When the Sc–Al complex (ScHf–AlHf) in hafnium oxide (HfO₂) [Pca2₁] is calculated with hybrid DFT (HSE06) (remark: the host may rearrange around Al_Hf–Sc_Hf(0)), the E_b (energy released on pairing) for (Al_Hf-Sc_Hf)⁰ from Al_Hf⁰ + Sc_Hf⁰ is 1.30 eV.